First-principles data

orthorhombic Be1 Hf1 Tl1 (Cmcm), (010)-oriented surface; r2SCAN+rVV10; WF: 4.5 eV